{"formula": "α-cristobalite SiO2(101) surface with 4.9 single silanol groups per nm²", "case": "band of the O-H stretch of hydrogen-bonded OH bonded to Si (the lower in wavenumber of 2 such; one mode per cell) at the reacting site after the step Hf-O-H* + AlMe3 → Hf-O-AlMe2* + CH4 (earlier: HfCl4 binds at O-H and loses Cl as HCl, then H2O replaces the grafted group's Cl with OH, releasing HCl (three times)), slab model with a cell area of 1.6 nm²", "xc": "PBEsol", "remark": "the product may have lower forms", "d_avg of the bonds involved in the stretching mode [Å]": 1.044}
{"formula": "amorphous InGaZnO4 surface model (OH coverage = 6.9 nm⁻²)", "case": "band of the symmetric Si-H stretch of SiH2 bonded to two O (one mode per cell) at the reacting site after the step O-SiH3* + H2O → O-SiH2(OH)* + H2 (earlier: SiH3(NiPr2) binds at O-H and loses NiPr2 as HNiPr2), slab model with a cell area of 1.2 nm²", "xc": "r2SCAN+rVV10", "remark": "one small patch, and a learned potential made the glass; the product may have lower forms", "d_avg of the bonds involved in the stretching mode [Å]": 1.493, "Cartesian force constant of the bonded pair projected onto the bond axis [eV/Å²]": 15.0}
{"formula": "β-Si3N4(0001) surface terminated with 6.0 NH2 and 6.0 NH per nm²", "case": "band of the symmetric N-H stretch of weakly hydrogen-bonded NH2 bonded to Hf and Si (the higher in wavenumber of 2 such; one mode per cell) at the reacting site before the step N-HfCl(NH2)2* + NH3 → N-Hf(NH2)3* + HCl (earlier: HfCl4 binds at N-H and loses Cl as HCl, then NH3 replaces the grafted group's Cl with NH2, releasing HCl (twice)), slab model with a cell area of 1.5 nm²", "xc": "r2SCAN+rVV10", "d_avg of the bonds involved in the stretching mode [Å]": 1.011, "Cartesian force constant of the bonded pair projected onto the bond axis [eV/Å²]": 41.8, "H···N hydrogen-bond length [Å]": 2.42}